the RPA on formation and cohesion (on r2SCAN's orbitals) run on WN in Pm-3m finished: ACFDT-RPA formation energy = -0.35 eV/atom, RPA cohesive energy = 6.95 eV/atom [measured: WN (phase not stated): formation enthalpy = -0.124 eV/atom]
the RPA on formation and cohesion (on r2SCAN's orbitals) run on F3O3TaTi in No. 146 (remark: from hcp Ti) finished: ACFDT-RPA formation energy = -3.24 eV/atom